Calculations on the Be<sub>In</sub> defect in cubic In<sub>2</sub>O<sub>3</sub> (charge 0, spin 1/2, on the In site with 6 O at a mean 2.19 Å, about C1 symmetry, nucleus: In with 6 O at 2.09 to 2.21 Å, 2.18 Å from the atom with the most spin) with DD-PBE0 on HSE06 geometries (remark: a lower, rearranged state exists; the isotropic part lacks core polarization) yield a ¹¹⁵In isotropic hyperfine constant of -106 MHz and an axial hyperfine parameter b for indium-115 (with A∥ = a + 2b) of -3.34 MHz.